{"formula": "CsNbBr3Cl3", "sg": "R3m", "xc": "r2SCAN+rVV10", "electron mass m* in the basal (ab) plane [mₑ]": 2.0, "effective electron mass in the c direction [mₑ]": 2.2}
{"formula": "CaMgGe2O6", "sg": "C2/c", "xc": "r²SCAN", "bulk modulus (K) [GPa]": 90.4}
{"formula": "Y2CoGa8", "sg": "P4/mmm", "xc": "r²SCAN", "E_f [eV atom⁻¹]": -0.5}
{"formula": "SrReON2", "sg": "P1", "xc": "r²SCAN", "calculated band-gap energy [eV]": 0.0}
{"formula": "MgZrSn", "sg": "Pnma", "xc": "r²SCAN", "volume [Å3/atom]": 22}
{"formula": "CsAgYBr6", "sg": "C2", "xc": "r2SCAN+rVV10", "E above hull [meV/atom]": 81, "cohesive energy [eV atom⁻¹]": 3.39, "mass per unit volume [g/cm³]": 3.86}
{"formula": "Cu3SbS2", "sg": "C2/m", "xc": "r²SCAN", "average QTAIM charge of Cu [e]": 0.40, "average QTAIM charge of Sb [e]": 0.41, "average QTAIM charge of S [e]": -0.81}
{"formula": "La8RuRh2Pd", "sg": "P2/m", "xc": "r²SCAN", "electric field gradient Vzz at Pd [×10²¹ V/m²]": 6.59, "EFG asymmetry (Pd)": 0.26, "size of the Pd NMR quadrupolar coupling CQ [MHz]": 105, "frequency of the uppermost Pd NQR line [MHz]": 31.1}